Within r2SCAN+rVV10, Ru_4 cluster on the clean m-ZrO2(-111) surface (lowest-energy geometry found, no chemical reaction with the support) (remark: this method missed its lab check; rests on an intact structure that is metastable against reacting with the surface) is found to have a per-atom dissociation energy of the supported cluster into isolated adatoms of 1.35 eV and a ΔE for detaching one adatom to infinite separation on the surface of 2.20 eV.
Within GGA-PBEsol, an ordered alloy with N on 1 of 16 C sites in C (space group Fd-3m) (neutral C15N cell of symmetry R3m, in shear on (111) along [11-2], other stresses relaxed) (remark: not checked against measurements; may be of another magnetic state; the cell distorts with no load, and only one orientation of that was followed; earlier instabilities weren't tested; the crystal gives way abruptly) is found to have an ideal shear strength τ_max (first peak of true stress vs. strain) of 28.1 GPa and an engineering shear strain at peak shear stress of 8.3 %.
MoOF4 adsorbed on amorphous MoO3 with 4.1 OH/nm² (model of the native oxide on Mo) (simulation cell cross-section 1.46 nm²) was studied in r2SCAN+rVV10 (remark: one patch of a glass that a learned potential made), where its Δμ per cell on adsorption (positive for positive end outward) equals 0.01 e Å, its zero-point vibrational energy correction to E_ads equals 0.03 eV and its ΔS_ads (harmonic, 250 °C, 1 bar) equals -170 J/(mol K).
Within ωB97M-V//ωB97X-D3(BJ), the gas-phase dissociation InMe2(tBu)⁻ → InMe2⁻ + tBu (remark: not checked against measurements) is found to have a ΔE_diss(0 K) of 1.38 eV.
polar orthorhombic (Pca21) HfO2 with Sr on 3.12% of the cation sites and compensating vacancies on 1.56% of the O sites ((111)-oriented film at +3% epitaxial strain, biaxial, one Hf31SrO63 special quasirandom structure, uniform switching through the Pbcm phase, oxygen ions passing through the cation planes) was studied in r2SCAN+rVV10, where its mean anion displacement relative to the cations equals 0.793 Å and its path-averaged dynamical charge of the anion equals -2.04 e.
lanthanum and gadolinium co-doped monoclinic Hf0.5Zr0.5O2 (P21/c) on 3.12% and 3.12% of cation sites respectively, with 1.56% of O sites vacant for charge compensation (fully relaxed, single Hf15Zr15LaGdO63 SQS) was studied in GGA-PBEsol (remark: not checked against measurements; 4f levels left out), where its theoretical bandgap energy (counting any defect levels) equals 3.53 eV.
Within HSE, interstitial C next to interstitial O in diamond cubic Si (space group Fd-3m) (charge +1, spin 1/2, about Cs symmetry, nucleus: Si with 1 C at 1.81 Å and 3 Si at 2.34 to 2.39 Å, 1.81 Å from the atom with the most spin) (remark: sensitive to the k-mesh; rough, as it's sensitive to the k-mesh; the isotropic part lacks core polarization) is found to have an isotropic hyperfine interaction with the ²⁹Si nucleus of 30.0 MHz and an anisotropic ²⁹Si hyperfine constant b (A∥ = a + 2b) of -1.43 MHz.
Within collision theory for hard spheres 5 Å across, the gas-phase ligand exchange Ga(C2H5)3 + AlCl3 → Ga(C2H5)2Cl + Al(C2H5)Cl2 (remark: not checked against measurements; no saddle was found, and the real rate may be far lower; the pair may be trapped as a complex) is found to have a log10 of an upper bound on the high-pressure-limit rate coefficient in cm³ molecule⁻¹ s⁻¹ at 100 °C of -9.6, a log10 of an upper bound on the high-pressure-limit rate coefficient in cm³ molecule⁻¹ s⁻¹ at 200 °C of -9.5, a log10 of an upper bound on the high-pressure-limit rate coefficient in cm³ molecule⁻¹ s⁻¹ at 300 °C of -9.5 and a log10 of an upper bound on the high-pressure-limit rate coefficient in cm³ molecule⁻¹ s⁻¹ at 400 °C of -9.5.
The etch step *NH + HBr(g) → Br (on 1 Ti) + *NH-H (HBr splitting its H-Br bond; once the site has reacted with 1 HBr) on bare TiN(100) (1.16 nm² cell) was studied in r2SCAN+rVV10, where its zero-point vibrational energy correction to the barrier from the adsorbed state equals -0.02 eV, its ZPE correction to the transition-state energy (vs. separated reactants) equals 0.00 eV, its zero-point correction to the adsorption energy before reaction equals 0.02 eV and its ΔE_ZPE for the reaction, from isolated reactants to product equals 0.14 eV.
Within HISS, an undercoordinated Si atom with three O neighbours near the interface of 4H-SiC/SiO2 on the polar faces of the 4H-SiC (4.6 Å into the amorphous SiO2 from interface 1, the Si face, (0001), of 4H-SiC against SiO2, total charge 0, reaction: Si-H + HF → Si-F + H2) (remark: one path at one site in one model; not checked against measurements) is found to have a ΔE‡ (forward) of 1.81 eV, a reverse activation energy of 2.85 eV and a reaction energy of -1.04 eV.
Within r²SCAN, a Zn atom (bonded to 5 O; 3.92 Å from the defect) at an O vacancy holding one H (charge +1; as H on metal; the missing O was bonded to 2 In, 1 Ga and 1 Zn; nearest metals Ga at 1.7 Å, In at 2.1 Å, In at 2.6 Å, Zn at 2.6 Å and Ga at 3.7 Å) in amorphous In-Ga-Zn-O (In:Ga:Zn = 1:3:2) (remark: such values missed their lab check; a learned potential made the glass) is found to have a ⁶⁷Zn quadrupole coupling C_Q (eQV_zz/h) of 11.1 MHz and an EFG asymmetry parameter η of 0.64.
t-phase ZrO2 (P42/nmc) with 6.25% Sb (cation-site basis) and 1.56% compensating O vacancies (O-site basis) (fully relaxed, single Zr30Sb2O63 SQS) was studied in GGA-PBEsol (remark: the same calculation in r2SCAN+rVV10 missed its lab check), where its energy above the polar orthorhombic phase (Pca2_1) equals 5.1 meV per formula unit.